## trigonal Te in P3121, (0001) surface, 6.0 Å film
PBE results
electron affinity: 5.2 eV
experimental value: Te (P3121): electron affinity 4.6 eV